DFT results

[GGA-PBEsol] tetragonal InNaO (P4/mmm): electronic DOS in a window of about ±0.4 eV centered on the Fermi energy = 0.231 states/eV per atom